First-principles data

According to DFT-PBEsol, a substitutional oxygen dopant (OSi) in c-Si (charge -1, 1 unpaired electron, O relaxed off the site, like an interstitial beside a vacancy) (remark: from a small supercell, whose images affect the defect strongly) has a length of each of the 2 shortest O–Si contacts, counting neighbors of O and of its unrelaxed position of 1.69 Å and an O···Si contact distance for the 3rd to 4th closest of the Si atoms adjacent to O or to its site before relaxation of 2.97 Å.